First-principles data

ZrAlN2 (P-3m1) by DFT-PBE → a-axis lattice constant 3.018 Å, c-axis lattice parameter 5.392 Å, ρ_calc 5.709 g/cc, average nearest-neighbor distance ⟨d_NN⟩ 2.154 Å, shortest interatomic distance d_min 2.101 Å